DFT results

Calculations on AuTeI [P2₁/c] with optB88-vdW (remark: doubtful) yield a hole mass (harmonic mean over directions) of 0.893 m_e. Calculations on an atomically thin sheet of BiSbSe₃ (biaxial strain ε∥ = +1.2%) with DFT-PBE (remark: doubtful) yield a hole mass (harmonic mean over directions) of 0.968 m_e. Calculations on Zr3GeO8 [Pmmm] (+2% uniaxial strain along [010]) with DFT-PBE yield a hole mass (harmonic mean over directions) of 2.209 m_e, an energy relative to the unstrained cell of 4.502 meV/atom and a uniaxial stress, positive in tension of 6.085 GPa. With DFT-PBE, we obtain for MgHg₂ZnSe₄ [I4̄2m] a hole mass (harmonic mean over directions) of 0.128 m_e. With DFT-PBE, we obtain for SnGe₃S₄ [Pm] (with the lattice vectors of SnGe₃Se₄) (remark: doubtful) a hole mass (harmonic mean over directions) of 0.760 m_e. With r2SCAN+D3(BJ), we obtain for WMoS₂Te₂ [Cm] (+0.75% biaxial strain parallel to (100)) a hole mass (harmonic mean over directions) of 1.212 m_e, an energy relative to the unstrained cell of 1.372 meV/atom and a mean in-plane stress, positive in tension of 1.393 GPa. Calculations on GeBiSbS₄ [R3m] (+2% biaxial strain parallel to (0001)) with rev-vdW-DF2 (remark: doubtful: the gap is so narrow that the bands may be inverted) yield a hole mass (harmonic mean over directions) of 0.798 m_e. With DFT-PBEsol, we obtain for HfZr₂O₆ [Immm] (remark: doubtful) a hole mass (harmonic mean over directions) of 0.699 m_e. Calculations on K₂Na₃Ag₃Se₄ [Cm] (+2% biaxial strain parallel to (001)) with DFT-PBEsol (remark: doubtful) yield a hole mass (harmonic mean over directions) of 0.815 m_e. With DFT-PBE, we obtain for Ba₃Ti₂SnO₉ [Cmmm] (remark: doubtful) a hole mass (harmonic mean over directions) of 1.240 m_e. Calculations on chlorargyrite (AgCl) (sheared by +4.5% between the [001] and [110] axes) with r2SCAN+rVV10 (remark: doubtful) yield a hole mass (harmonic mean over directions) of 0.676 m_e. With DFT-r2SCAN, we obtain for KO [P6̄2m] (remark: doubtful) a hole mass (harmonic mean over directions) of 6.127 m_e. Calculations on GaHfN₂F [P6̄m2] with DFT-PBE yield a hole mass (harmonic mean over directions) of 0.256 m_e. Calculations on GdLaO3 [P3m1] with DFT-PBEsol yield a hole mass (harmonic mean over directions) of 1.259 m_e and a largest spin moment on one atom of 6.779 μB. Calculations on Al₄TeSe₂S [P3m1] (with the lattice vectors of Ga₄TeSe₂S) with PBE+D3(BJ) yield a hole mass (harmonic mean over directions) of 0.330 m_e. Calculations on zinc-blende ZnS [F-43m] (+0.8% biaxial strain in the (001) plane) with DFT (LDA) yield a hole mass (harmonic mean over directions) of 0.344 m_e and an energy relative to the unstrained cell of 0.685 meV/atom. As measured, unstrained ZnS (zincblende, F-43m) has a hole mass of 0.59 m_e (300 K). With PBE+D3(BJ), we obtain for SnCl₄ [P2/c] (+2.4% biaxial strain parallel to (001)) (remark: doubtful) a hole mass (harmonic mean over directions) of 2.348 m_e. With mBJ, we obtain for Na₃Ca₂Cl₇ [I4/mmm] a hole mass (harmonic mean over directions) of 6.872 m_e. Calculations on MgCd₂ZnTe₄ [Cm] with DFT-PBEsol yield a hole mass (harmonic mean over directions) of 0.246 m_e. With DFT-PBE, we obtain for wurtzite MgTe (+3% equibiaxial strain in (101̄0), other strain components zero) a hole mass (harmonic mean over directions) of 0.500 m_e, an energy relative to the unstrained cell of 13.94 meV/atom and a mean in-plane stress, positive in tension of 2.058 GPa. Calculations on Ga₄SeS₃ [P3m1] (+1.5% equibiaxial strain in (0001), other strain components zero) with r2SCAN+D3(BJ) yield a hole mass (harmonic mean over directions) of 0.433 m_e, an energy relative to the unstrained cell of 4.024 meV/atom and a mean in-plane stress, positive in tension of 2.099 GPa. Calculations on MgBi₂TiO₆ [R3] (-1.6% biaxial strain parallel to (0001)) with RPBE (remark: doubtful) yield a hole mass (harmonic mean over directions) of 2.393 m_e. Calculations on Cd₂TeSe [Cm] (uniaxial strain ε = +3% along [010]) with DFT-PBE yield a hole mass (harmonic mean over directions) of 0.143 m_e, an energy relative to the unstrained cell of 3.338 meV/atom and a uniaxial stress, positive in tension of 1.123 GPa. Calculations on KCaHfNbO₆ [F4̄3m] with DFT (LDA) (remark: doubtful) yield a hole mass (harmonic mean over directions) of 1.345 m_e. Calculations on In4Se3S [R3m] (-1.6% biaxial strain in the (0001) plane) with PBE+D3(BJ) yield a hole mass (harmonic mean over directions) of 0.162 m_e and a mean in-plane stress, positive in tension of -1.257 GPa. Calculations on PbCd₃Se₄ [R3m] with DFT-PBEsol yield a hole mass (harmonic mean over directions) of 0.721 m_e. Calculations on Li4TaBiNb2O12 [R3] (+1.5% uniaxial strain along [0001]) with DFT-PBEsol (remark: doubtful) yield a hole mass (harmonic mean over directions) of 2.117 m_e. With DFT-PBE, we obtain for BaPb₃S₂Se₂ [R3̄m] (remark: doubtful) a hole mass (harmonic mean over directions) of 0.350 m_e. With DFT-r2SCAN, we obtain for Pb₂TiSnO₆ [P4/mmm] a hole mass (harmonic mean over directions) of 0.514 m_e. With r2SCAN+rVV10, we obtain for Mo₄Se₇Te [Pm] a hole mass (harmonic mean over directions) of 0.949 m_e. With DFT-PBEsol, we obtain for Ga₅AlP₆ [Cm] (sheared by +2.25% between the [001] and [010] axes) (remark: doubtful: the result may have an error that comes from the set-up or the analysis) a hole mass (harmonic mean over directions) of 0.234 m_e. With mBJ, we obtain for Mg₃Zn₃Al₄N₈ [C2] a hole mass (harmonic mean over directions) of 1.267 m_e.